DFT results

## Mg4ZnIn5 (space group P4/mmm), (110) surface, 4.5 Å film
r2SCAN+SOC results
remark: doubtful: it includes the strain energy of another functional's geometry
surface energy: 0.64 J/m²